monoclinic HfO2 [P21/c], Lu on Hf's site next to S on O's site, charge 0, spin 1/2, on the O site with 3 Hf at a mean 2.08 Å, about C1 symmetry, nucleus: Lu with 6 O at 2.14 to 2.31 Å and 1 S at 2.89 Å, part of the defect, 2.89 Å from the atom with the most spin / DD-PBE0 on HSE06 geometries (remark: this charge is never the stable one; the isotropic part lacks core polarization) / ¹⁷⁵Lu isotropic hyperfine parameter a 18.3 MHz / anisotropic ¹⁷⁵Lu hyperfine constant b (A∥ = a + 2b) 8.68 MHz